Simulation summary

RuWO4 (P-42_1m) | r2SCAN | G 107 GPa | Young's modulus (Y) 285 GPa